Relaxed structures from a DFT study of interstitial Pd at the 30° Shockley partial in Si (Fd-3m)

They can include metastable forms and reference structures, such as a clean host or a free molecule. Learned potentials proposed many of the starting structures, and made any amorphous part.

The defect in the dipole's cell (PdSi576), relaxed in r2SCAN:
577
Lattice="20.5541 -18.8822 0.9265 19.5229 18.8822 -0.7957 0 0 15.3992" pbc="T T T"
Si 11.995 9.026 -0.319
Si 27.567 9.827 -0.262
Si 16.501 5.886 -0.151
Si 25.382 6.672 -0.173
Si 25.362 9.021 -0.182
Si 14.236 9.807 -0.203
Si 14.263 12.174 -0.18
Si 16.551 3.53 -0.085
Si 23.225 3.532 -0.07
Si 23.172 5.884 -0.123
Si 18.726 6.667 -0.122
Si 18.708 9.023 -0.138
Si 20.931 9.806 -0.133
Si 20.94 12.163 -0.104
Si 23.16 12.95 -0.13
Si 16.504 12.953 -0.115
Si 23.195 15.306 -0.065
Si 21.018 2.74 -0.046
Si 16.561 15.313 -0.042
Si 18.804 16.107 -0.017
Si 12.379 -0.411 0.14
Si 18.912 -0.399 0.082
Si 14.551 0.388 0.068
Si 21.116 0.387 0.062
Si 25.744 -2.74 0.237
Si 12.422 -2.779 0.266
Si 28.083 -6.67 0.401
Si 10.288 -6.034 0.436
Si 10.284 -3.726 0.437
Si 30.256 -3.54 0.383
Si 30.335 -5.893 0.505
Si 8.048 -6.724 0.557
Si 5.879 -2.772 0.672
Si 32.736 -2.77 0.81
Si 5.953 -0.392 0.85
Si 3.789 0.409 0.942
Pd 30.864 -1.315 1.139
Si 39.553 -0.407 1.07
Si 37.362 0.398 1.122
Si 4.065 2.764 1.163
Si 6.333 3.529 1.243
Si 33.011 -0.369 1.256
Si 6.377 5.893 1.319
Si 33.131 3.619 1.426
Si 33.142 5.956 1.479
Si 8.626 6.646 1.518
Si 28.7 6.721 1.614
Si 28.688 9.058 1.634
Si 10.878 9.832 1.58
Si 9.186 -0.624 1.717
Si 10.95 2.693 1.68
Si 30.914 2.924 1.65
Si 13.137 5.877 1.68
Si 26.505 5.899 1.742
Si 15.359 9.027 1.737
Si 13.174 3.514 1.762
Si 26.546 3.547 1.794
Si 19.843 5.88 1.812
Si 15.368 6.666 1.758
Si 22.06 6.664 1.802
Si 22.038 9.017 1.789
Si 17.591 9.808 1.784
Si 24.254 9.801 1.752
Si 24.255 12.149 1.777
Si 17.609 12.168 1.813
Si 19.839 12.953 1.83
Si 24.474 0.393 1.943
Si 17.68 2.743 1.863
Si 24.348 2.747 1.855
Si 19.896 3.526 1.869
Si 19.89 15.31 1.901
Si 22.115 16.107 1.884
Si 15.596 -0.401 2.042
Si 22.27 -0.4 1.979
Si 28.752 -0.311 1.968
Si 11.246 0.367 2.037
Si 17.8 0.39 2.004
Si 17.965 -16.114 2.096
Si 20.191 -15.319 2.079
Si 20.176 -3.535 2.112
Si 15.724 -2.754 2.128
Si 22.392 -2.752 2.117
Si 20.24 -12.962 2.151
Si 22.47 -12.179 2.167
Si 15.829 -12.15 2.204
Si 15.825 -9.803 2.23
Si 22.486 -9.819 2.196
Si 18.041 -9.023 2.192
Si 24.718 -9.041 2.243
Si 18.017 -6.671 2.179
Si 24.708 -6.679 2.221
Si 13.571 -5.905 2.243
Si 20.233 -5.889 2.169
Si 13.527 -3.552 2.192
Si 26.876 -3.52 2.206
Si 11.388 -9.063 2.35
Si 26.939 -5.886 2.297
Si 9.17 -2.884 2.328
Si 29.102 -2.746 2.31
Si 29.2 -9.854 2.402
Si 11.375 -6.726 2.372
Si 30.858 0.726 2.36
Si 31.462 -6.669 2.478
Si 6.943 -5.955 2.502
Si 6.962 -3.617 2.547
Si 33.713 -5.917 2.672
Si 7.257 0.365 2.698
Si 33.777 -3.556 2.757
Si 36.03 -2.772 2.828
Si 2.72 -0.406 2.86
Si 0.53 0.399 2.913
Si 36.286 -0.413 3.045
Si 34.126 0.415 3.164
Si 7.478 2.706 3.151
Si 34.202 2.789 3.317
Si 32.031 6.72 3.425
Si 9.748 3.432 3.536
Si 9.753 5.823 3.477
Si 11.996 9.024 3.535
Si 29.793 3.733 3.555
Si 29.787 6.039 3.554
Si 11.989 6.644 3.579
Si 27.582 9.812 3.587
Si 14.318 2.735 3.728
Si 27.654 2.778 3.723
Si 16.495 5.882 3.7
Si 23.182 5.883 3.725
Si 18.721 6.664 3.728
Si 25.392 6.677 3.675
Si 18.707 9.022 3.711
Si 25.368 9.026 3.666
Si 14.236 9.805 3.654
Si 20.931 9.807 3.716
Si 14.261 12.171 3.681
Si 20.947 12.165 3.743
Si 16.5 12.953 3.742
Si 23.169 12.951 3.718
Si 21.025 2.742 3.802
Si 16.544 3.524 3.767
Si 23.233 3.529 3.778
Si 16.563 15.313 3.823
Si 23.217 15.309 3.78
Si 18.798 16.106 3.844
Si 18.954 -0.397 3.92
Si 25.507 -0.397 3.925
Si 14.438 0.385 3.949
Si 21.157 0.389 3.901
Si 27.674 0.411 3.892
Si 21.277 -16.115 3.996
Si 16.889 -15.306 4.047
Si 23.519 -15.322 4.021
Si 19.054 -2.75 4.027
Si 12.226 -0.429 4.047
Si 16.921 -12.951 4.112
Si 23.576 -12.963 4.095
Si 19.14 -12.169 4.085
Si 19.147 -9.813 4.114
Si 21.37 -9.032 4.118
Si 21.35 -6.676 4.103
Si 16.903 -5.891 4.105
Si 23.575 -5.898 4.13
Si 16.847 -3.539 4.052
Si 23.518 -3.542 4.066
Si 12.415 -2.775 4.123
Si 25.736 -2.744 4.104
Si 25.818 -12.189 4.161
Si 12.51 -9.831 4.245
Si 25.842 -9.822 4.182
Si 14.714 -9.026 4.165
Si 14.693 -6.678 4.156
Si 28.089 -6.662 4.25
Si 28.082 -9.042 4.298
Si 10.245 -5.914 4.293
Si 10.225 -3.554 4.3
Si 30.331 -3.474 4.287
Si 8.046 -6.724 4.409
Si 30.33 -5.855 4.359
Si 5.919 -2.792 4.514
Si 32.616 -2.737 4.647
Si 6.134 -0.43 4.637
Si 3.927 0.392 4.745
Si 30.917 0.634 4.769
Si 32.966 -0.404 5.032
Si 39.498 -0.408 4.958
Si 37.307 0.398 5.022
Si 4.084 2.756 5.002
Si 6.347 3.519 5.076
Si 6.386 5.887 5.159
Si 33.134 3.627 5.263
Si 33.14 5.961 5.33
Si 30.931 2.889 5.393
Si 8.631 6.645 5.363
Si 10.877 9.835 5.432
Si 10.923 2.679 5.545
Si 13.128 5.866 5.534
Si 28.694 6.729 5.515
Si 28.687 9.064 5.51
Si 13.159 3.498 5.616
Si 26.538 3.553 5.645
Si 26.498 5.905 5.6
Si 15.363 6.656 5.61
Si 22.062 6.664 5.648
Si 15.359 9.018 5.587
Si 22.038 9.016 5.636
Si 17.591 9.803 5.633
Si 24.253 9.798 5.602
Si 24.251 12.146 5.63
Si 28.977 -0.362 5.721
Si 17.684 2.743 5.709
Si 24.342 2.748 5.714
Si 19.899 3.527 5.716
Si 19.845 5.881 5.658
Si 17.615 12.162 5.66
Si 19.844 12.951 5.677
Si 19.902 15.308 5.747
Si 22.128 16.108 5.726
Si 15.631 -0.402 5.846
Si 17.826 0.392 5.824
Si 24.429 0.394 5.843
Si 20.185 -15.317 5.936
Si 22.237 -0.402 5.861
Si 17.957 -16.114 5.956
Si 20.237 -12.96 6.004
Si 22.466 -12.173 6.02
Si 22.487 -9.814 6.047
Si 18.039 -9.024 6.044
Si 18.013 -6.672 6.034
Si 20.23 -5.891 6.022
Si 13.532 -3.556 6.041
Si 20.171 -3.537 5.965
Si 15.729 -2.755 5.969
Si 22.386 -2.754 5.971
Si 11.09 0.348 5.987
Si 15.828 -12.15 6.052
Si 15.824 -9.803 6.081
Si 24.72 -9.034 6.095
Si 24.714 -6.671 6.071
Si 13.576 -5.908 6.086
Si 26.948 -5.88 6.145
Si 26.913 -3.512 6.06
Si 29.152 -2.698 6.136
Si 29.202 -9.854 6.25
Si 11.388 -9.066 6.175
Si 11.379 -6.73 6.173
Si 31.449 -6.666 6.322
Si 9.145 -2.874 6.306
Si 6.937 -5.959 6.356
Si 6.945 -3.622 6.425
Si 33.693 -5.9 6.518
Si 33.727 -3.529 6.592
Si 7.094 0.394 6.65
Si 35.994 -2.766 6.673
Si 2.782 -0.405 6.657
Si 0.59 0.399 6.722
Si 36.154 -0.401 6.93
Si 9.143 -0.621 6.961
Si 33.944 0.417 7.041
Si 7.45 2.724 7.021
Si 34.159 2.782 7.167
Si 9.746 5.829 7.33
Si 32.028 6.722 7.277
Si 9.733 3.441 7.392
Si 29.846 3.555 7.396
Si 29.828 5.914 7.396
Si 11.986 6.645 7.429
Si 11.995 9.024 7.382
Si 27.566 9.828 7.439
Si 16.502 5.883 7.549
Si 25.381 6.673 7.529
Si 25.362 9.022 7.518
Si 14.234 9.808 7.496
Si 14.26 12.177 7.517
Si 14.331 2.734 7.574
Si 27.657 2.768 7.562
Si 16.551 3.528 7.615
Si 23.224 3.532 7.63
Si 23.171 5.884 7.577
Si 18.726 6.665 7.577
Si 18.709 9.022 7.561
Si 20.932 9.805 7.566
Si 20.943 12.162 7.594
Si 23.162 12.949 7.569
Si 16.503 12.952 7.583
Si 23.2 15.305 7.634
Si 25.627 -0.395 7.737
Si 27.838 0.421 7.652
Si 21.017 2.741 7.654
Si 16.559 15.312 7.656
Si 18.803 16.106 7.682
Si 21.291 -16.115 7.839
Si 12.379 -0.412 7.84
Si 18.909 -0.399 7.783
Si 14.551 0.387 7.767
Si 21.111 0.387 7.764
Si 16.862 -15.318 7.9
Si 23.531 -15.323 7.861
Si 23.582 -12.964 7.939
Si 19.131 -12.174 7.937
Si 16.836 -3.538 7.904
Si 23.527 -3.537 7.911
Si 19.043 -2.751 7.877
Si 25.753 -2.747 7.948
Si 16.909 -12.96 7.964
Si 25.825 -12.194 8.005
Si 19.145 -9.817 7.964
Si 25.845 -9.825 8.029
Si 14.707 -9.031 8.016
Si 21.369 -9.033 7.969
Si 14.682 -6.682 8.009
Si 21.353 -6.676 7.952
Si 16.892 -5.891 7.957
Si 23.579 -5.894 7.979
Si 12.422 -2.779 7.965
Si 12.492 -9.815 8.098
Si 28.084 -9.042 8.147
Si 28.088 -6.661 8.101
Si 10.288 -6.034 8.136
Si 10.284 -3.726 8.136
Si 30.328 -3.446 8.142
Si 30.324 -5.839 8.204
Si 8.048 -6.723 8.258
Si 5.882 -2.773 8.371
Si 32.6 -2.718 8.522
Si 5.957 -0.392 8.547
Si 3.795 0.41 8.638
Si 39.553 -0.408 8.765
Si 37.361 0.396 8.816
Si 4.067 2.764 8.861
Si 6.335 3.53 8.942
Si 32.818 -0.376 8.981
Si 6.378 5.894 9.018
Si 33.115 3.608 9.135
Si 33.133 5.947 9.181
Si 8.627 6.647 9.217
Si 28.698 6.722 9.316
Si 28.687 9.06 9.336
Si 10.877 9.837 9.277
Si 9.187 -0.625 9.417
Si 10.95 2.693 9.38
Si 30.907 2.874 9.361
Si 13.138 5.875 9.379
Si 26.503 5.898 9.441
Si 15.361 9.024 9.432
Si 13.175 3.513 9.461
Si 26.546 3.544 9.493
Si 19.842 5.881 9.511
Si 15.369 6.663 9.456
Si 22.059 6.665 9.502
Si 22.038 9.018 9.489
Si 17.592 9.807 9.482
Si 24.253 9.802 9.452
Si 17.612 12.166 9.509
Si 24.255 12.15 9.476
Si 19.841 12.952 9.527
Si 24.472 0.392 9.642
Si 17.679 2.742 9.563
Si 24.347 2.746 9.554
Si 19.895 3.526 9.568
Si 19.895 15.309 9.596
Si 22.119 16.107 9.58
Si 15.593 -0.401 9.742
Si 22.267 -0.401 9.678
Si 28.826 -0.377 9.656
Si 11.247 0.367 9.737
Si 17.797 0.39 9.704
Si 17.965 -16.116 9.795
Si 20.191 -15.32 9.778
Si 20.17 -3.537 9.809
Si 15.723 -2.754 9.828
Si 22.385 -2.754 9.812
Si 20.24 -12.963 9.85
Si 15.822 -12.157 9.905
Si 22.47 -12.179 9.867
Si 15.821 -9.808 9.93
Si 22.486 -9.82 9.896
Si 18.037 -9.027 9.892
Si 24.719 -9.041 9.942
Si 18.014 -6.674 9.879
Si 24.707 -6.679 9.92
Si 13.57 -5.905 9.943
Si 20.231 -5.891 9.868
Si 13.525 -3.552 9.892
Si 26.897 -3.528 9.913
Si 26.938 -5.891 9.997
Si 9.171 -2.884 10.028
Si 29.122 -2.706 9.994
Si 30.889 0.612 9.972
Si 29.202 -9.853 10.1
Si 11.386 -9.061 10.051
Si 11.374 -6.724 10.072
Si 31.452 -6.662 10.162
Si 6.943 -5.954 10.202
Si 6.963 -3.616 10.248
Si 33.701 -5.907 10.36
Si 33.744 -3.541 10.431
Si 7.258 0.365 10.397
Si 36.015 -2.774 10.516
Si 2.726 -0.407 10.554
Si 0.539 0.399 10.603
Si 36.292 -0.419 10.734
Si 34.125 0.382 10.827
Si 7.478 2.705 10.85
Si 34.2 2.764 11.008
Si 32.027 6.719 11.125
Si 9.748 3.432 11.236
Si 9.754 5.823 11.176
Si 29.787 6.026 11.249
Si 11.997 9.022 11.227
Si 29.791 3.716 11.251
Si 11.99 6.643 11.275
Si 14.236 9.804 11.345
Si 27.581 9.814 11.287
Si 14.318 2.735 11.428
Si 27.652 2.768 11.419
Si 16.495 5.882 11.4
Si 23.181 5.884 11.424
Si 18.721 6.665 11.428
Si 25.39 6.679 11.371
Si 18.707 9.022 11.411
Si 25.367 9.028 11.365
Si 20.931 9.808 11.416
Si 14.262 12.171 11.365
Si 20.946 12.165 11.443
Si 16.502 12.951 11.436
Si 23.168 12.952 11.417
Si 21.024 2.742 11.501
Si 16.543 3.525 11.467
Si 23.231 3.53 11.476
Si 16.564 15.311 11.508
Si 23.217 15.31 11.48
Si 18.8 16.105 11.533
Si 18.951 -0.397 11.618
Si 25.518 -0.398 11.614
Si 14.438 0.385 11.649
Si 21.153 0.389 11.598
Si 27.693 0.399 11.556
Si 21.28 -16.115 11.694
Si 16.884 -15.315 11.744
Si 23.521 -15.321 11.72
Si 19.052 -2.75 11.725
Si 12.225 -0.429 11.747
Si 16.917 -12.958 11.811
Si 23.577 -12.962 11.794
Si 19.137 -12.173 11.784
Si 19.144 -9.816 11.813
Si 21.367 -9.035 11.817
Si 21.347 -6.679 11.802
Si 16.902 -5.892 11.805
Si 23.572 -5.9 11.829
Si 16.846 -3.54 11.752
Si 23.508 -3.544 11.757
Si 12.415 -2.774 11.823
Si 25.722 -2.748 11.789
Si 25.819 -12.188 11.859
Si 12.508 -9.832 11.945
Si 25.843 -9.821 11.881
Si 14.713 -9.028 11.865
Si 14.692 -6.679 11.856
Si 28.091 -6.663 11.948
Si 28.084 -9.042 11.997
Si 10.244 -5.913 11.994
Si 30.33 -5.845 12.047
Si 10.225 -3.553 12.001
Si 30.336 -3.456 11.978
Si 8.045 -6.722 12.109
Si 5.919 -2.791 12.214
Si 32.623 -2.732 12.349
Si 6.133 -0.429 12.336
Si 3.926 0.391 12.444
Si 30.932 0.604 12.434
Si 39.514 -0.409 12.646
Si 32.99 -0.405 12.725
Si 37.329 0.397 12.704
Si 4.084 2.755 12.701
Si 6.347 3.518 12.776
Si 6.385 5.886 12.859
Si 33.133 3.617 12.953
Si 33.139 5.953 13.024
Si 30.933 2.862 13.08
Si 8.631 6.644 13.062
Si 10.879 9.83 13.124
Si 10.922 2.68 13.245
Si 13.128 5.867 13.233
Si 28.695 6.727 13.209
Si 28.687 9.063 13.207
Si 13.159 3.499 13.316
Si 26.535 3.558 13.335
Si 26.497 5.908 13.294
Si 15.362 6.658 13.309
Si 22.061 6.664 13.348
Si 15.358 9.021 13.284
Si 22.037 9.017 13.337
Si 17.591 9.804 13.333
Si 24.252 9.798 13.301
Si 24.25 12.146 13.331
Si 28.98 -0.368 13.414
Si 17.684 2.744 13.409
Si 24.34 2.748 13.41
Si 19.899 3.527 13.415
Si 19.845 5.881 13.358
Si 17.613 12.164 13.359
Si 19.843 12.952 13.376
Si 19.898 15.31 13.443
Si 22.125 16.108 13.424
Si 15.631 -0.401 13.546
Si 17.826 0.392 13.524
Si 24.429 0.394 13.529
Si 20.188 -15.317 13.633
Si 22.237 -0.402 13.553
Si 17.962 -16.115 13.651
Si 20.237 -12.96 13.702
Si 15.827 -12.154 13.75
Si 22.466 -12.175 13.719
Si 22.485 -9.816 13.746
Si 18.038 -9.025 13.743
Si 18.013 -6.673 13.733
Si 20.229 -5.892 13.721
Si 13.533 -3.556 13.741
Si 20.17 -3.538 13.663
Si 26.879 -3.521 13.74
Si 15.73 -2.755 13.669
Si 22.383 -2.754 13.667
Si 11.089 0.348 13.687
Si 15.823 -9.806 13.78
Si 24.718 -9.038 13.793
Si 24.71 -6.676 13.769
Si 13.576 -5.907 13.785
Si 26.943 -5.886 13.842
Si 29.107 -2.72 13.808
Si 29.202 -9.856 13.948
Si 11.388 -9.065 13.875
Si 11.379 -6.729 13.873
Si 31.457 -6.672 14.005
Si 9.144 -2.873 14.006
Si 6.936 -5.958 14.056
Si 6.944 -3.621 14.126
Si 33.704 -5.916 14.207
Si 33.758 -3.554 14.257
Si 36.014 -2.768 14.362
Si 2.78 -0.405 14.357
Si 0.587 0.398 14.421
Si 7.092 0.394 14.351
Si 36.199 -0.404 14.608
Si 9.142 -0.621 14.662
Si 34.013 0.431 14.699
Si 7.449 2.724 14.721
Si 34.175 2.793 14.855
Si 9.746 5.829 15.03
Si 32.031 6.72 14.973
Si 9.733 3.441 15.092
Si 29.843 3.553 15.078
Si 29.83 5.913 15.088
Si 11.985 6.647 15.128
Si 27.817 0.444 15.332
Si 14.331 2.735 15.274
Si 27.648 2.784 15.252
Si 25.617 -0.39 15.426
Si 21.29 -16.116 15.538
Si 16.873 -15.31 15.595
Si 23.53 -15.325 15.561
Si 23.58 -12.966 15.638
Si 19.136 -12.17 15.636
Si 16.839 -3.538 15.604
Si 23.522 -3.535 15.609
Si 19.046 -2.751 15.578
Si 16.915 -12.954 15.662
Si 25.823 -12.197 15.704
Si 19.147 -9.814 15.664
Si 25.841 -9.83 15.728
Si 14.708 -9.031 15.715
Si 21.371 -9.031 15.668
Si 14.682 -6.682 15.708
Si 21.354 -6.674 15.651
Si 16.893 -5.891 15.657
Si 23.58 -5.893 15.678
Si 12.494 -9.817 15.795
Si 28.079 -9.05 15.846
